Simulation summary

Calculations on gaseous TaCl5(NHMe2) with PBE0-D3(BJ) yield a smallest Ta-Cl interatomic distance, central atom to ligand of 2.270 Å, a maximum centre–ligand Ta–Cl bond distance of 2.341 Å, a Ta-N internuclear separation (center-ligand) of 2.373 Å, an IAO partial charge of the central Ta atom of 1.32 e and an atoms-in-molecules (AIM) charge of the central Ta atom of 2.67 e.
With ωB97X-D3(BJ), we obtain for gaseous TaCl5⁻ (doublet, anion of: tantalum pentachloride) a length of the shortest bond between central Ta and ligand Cl of 2.324 Å, a longest centre–ligand distance r$_{max}$(Ta–Cl) of 2.405 Å, a narrowest Cl–Ta–Cl angle of 90 ° and a maximum bond angle θ(Cl-Ta-Cl) of 180 °.
Calculations on gaseous TaCl5(C2H4)⁺ (doublet, rearranged, cation of: pentachloro(ethylene)tantalum) with ωB97X-D3(BJ) yield a shortest d(Ta–Cl) of 2.233 Å and a shortest d(Ta–C) of 3.825 Å.